Task: estimate the DFT-r2SCAN result for Ca2Mg2SiGe [P21/m, no. 11].
Answer: total energy with respect to the Pmc21-ordered phase 0.037 meV atom⁻¹